DFT results

- NbSi3C4 (R3m, No. 160): rev-vdW-DF2 (remark: doubtful: it includes the strain energy of another functional's geometry) enthalpy of formation -0.09 eV/atom
- FePSe (Pmn21, No. 31): MACE-MPA-0 (machine-learned potential) (remark: doubtful: it relaxed to a cell whose proportions differ from the given one's by over 8%) enthalpy of formation -0.36 eV/atom
- intermetallic SrYZn (P4/nmm, No. 129): MS-B86bl (remark: doubtful: it includes the strain energy of another functional's geometry) enthalpy of formation -0.08 eV/atom
- CuC2N2O2 (P-1, No. 2): rVV10 (remark: not the ground state) enthalpy of formation -0.33 eV/atom
- magnesium palladium selenide MgPd5Se (P4/mmm, No. 123): DFT (r2SCAN) enthalpy of formation -0.44 eV/atom
- CsRb3S2 (P-4m2): DFT (LDA) (remark: doubtful: it includes the strain energy of another functional's geometry) enthalpy of formation -1.12 eV/atom
- Au2ScBO4 (I-4): optPBE-vdW enthalpy of formation -1.69 eV/atom
- intermetallic BaGa2Al4 (Cmmm, No. 65): DFT (r2SCAN) enthalpy of formation -0.26 eV/atom
- magnesium mercury tin arsenide MgHgSn2As4 (I-4, No. 82): DFT-PBEsol enthalpy of formation -0.13 eV/atom
- Cu3Au-type Pt3In: hybrid DFT (HSE06) enthalpy of formation -0.52 eV/atom
- Sr2RuRhFe2Si4 (C222, No. 21): hybrid DFT (HSE06) enthalpy of formation -0.36 eV/atom
- CsNa4CuO2Se (P4/mmm, No. 123): DFT-PBEsol enthalpy of formation -1.01 eV/atom
- CoCuW2P4 (P-3m1): DFT (r2SCAN) enthalpy of formation -0.36 eV/atom
- SnSSe (P-3m1): rVV10 enthalpy of formation -0.39 eV/atom
- In5P2Bi3 (I-4m2): DFT (LDA) (remark: doubtful: it includes the strain energy of another functional's geometry) enthalpy of formation -0.01 eV/atom
- cesium thallium fluoride Cs4TlF5 (I4, No. 79): DFT (r2SCAN) enthalpy of formation -2.66 eV/atom